Calculated properties

formula	space group	case	functional	remark	result
tetragonal CuO6Ru2	No. 136	neutral copper monovacancy (VCu), 36-atom simulation cell, with respect to the elemental phases	GAM	doubtful: it includes the strain energy of another functional's geometry	E_form 1.61 eV
monoclinic InN6Sc2Y3	No. 5	substitutional calcium on the yttrium site (CaY) (site 1 of 3), substituted fraction x = 1/9	HSE	doubtful: it includes the strain energy of another functional's geometry	substitution energy 3.51 eV
hexagonal NaO	No. 194	-	r²SCAN+D3(BJ)	-	computed widest band gap in the vicinity of the Fermi level 2.523 eV; computed energy gap between occupied and unoccupied states 2.523 eV
tetragonal Al3Cu2Ni	No. 123	substitutional gold on the copper site (AuCu), substituted fraction x = 1/8	AM05	-	DOS near EF (about ±0.4 eV) 0.237 states/eV per atom
rhombohedral GeSSc2(10-10) surface	No. 166	t_film = 5.4 Å	r²SCAN	-	computed energy gap 0.00 eV
In2Al2Ga2Te5Se	Cm	-	r²SCAN+D3(BJ)	-	harmonic average of the effective mass of holes over crystal directions 0.431 m_e; alloy formation enthalpy from the Cm parent compounds In2Ga4Te5Se and In2Al4Te5Se 0.534 meV atom⁻¹
tetragonal CoMnNi8Pd2	No. 107	-	GGA-PBEsol	-	bulk elastic modulus 210 GPa
hexagonal C2PtTi3	No. 194	substitutional boron on the carbon site (BC), substituted fraction x = 1/16	r²SCAN+D3(BJ)+SOC	doubtful: it includes the strain energy of another functional's geometry	substitution energy 1.40 eV
orthorhombic AsGaInP	No. 17	substitutional selenium on the arsenic site (SeAs), substituted fraction x = 1/8	HSE	doubtful: it includes the strain energy of another functional's geometry	substitution energy 0.57 eV
SrAcFeO4	I4mm	neutral Fe vacancy, 35-atom cell, from the pure elements	r²SCAN+rVV10	doubtful: it includes the strain energy of another functional's geometry	E_form 3.36 eV
monoclinic Ba6N2P	No. 12	-	TM	doubtful: it includes the strain energy of another functional's geometry	ΔHf -0.59 eV per atom
rhombohedral Ge2HgS2	No. 166	substitutional phosphorus on the sulfur site (PS), substituted fraction x = 1/14	HSE	doubtful: it includes the strain energy of another functional's geometry	substitution energy 0.48 eV